First-principles data

Σ5(210) Cu GB with two segregated B atoms was studied in VASP (PBEsol), where its boundary energy equals -0.687 J/m², its segregation energy equals -1.53 eV per solute and its boundary expansion equals 0.550 Å.
InAlS2 [P21/c, No. 14] was studied in hybrid DFT (HSE06), where its theoretical band gap equals 2.00 eV.
Within r2SCAN+rVV10, TlNbO4 [P2/c, No. 13] is found to have a volume of 12.7 Å³ per atom.
Within r2SCAN+rVV10, Yb3GeO [Pnma, No. 62] is found to have a net magnetic moment of 0.00 μB per atom.
Sr2Pt2Cd [Immm, No. 71] was studied in DFT (r2SCAN), where its formation energy equals -0.82 eV per atom.
A (310) slab of La3PbB [Pm-3m, No. 221] was studied in DFT (r2SCAN), where its surface energy equals 0.90 J/m².
B1 YTe was studied in DFT (r2SCAN), where its formation energy equals -1.52 eV per atom.
Within our DFT code (PBE), Pt/Os(0001), 300 °C, 100 Pa (remark: counted from water less hydrogen) is found to have an energy of adsorbed O of 1.82 eV.
threefold vacancy in HfO2, 4 nm on 1 nm of SiO2 with a dipole of +0.4 V was studied in DFT (PBEsol), where its equivalent oxide thickness equals 1.90 nm.
NpAl2Si [P4/mmm, No. 123] was studied in DFT (r2SCAN), where its lead of parallel spins over the best other order equals -64 meV per magnetic atom.
BiBO3 [Pna21, No. 33] was studied in DFT (r2SCAN), where its density equals 7.15 g/cm³, its energy above competing phases equals 40 meV/atom and its cohesive energy equals 5.34 eV/atom.
the type-B CoSi2/Si interface with 1/3 ML B in plane 1 and a doping concentration of 2.5 × 10²⁰ cm⁻³ was studied in our DFT code (PBE), where its work of separation equals 2.65 J/m², its Fermi level's depth in the slab's own bands equals 0.0018 eV and its log10 of the p-type contact resistivity equals -9.10 Ω cm².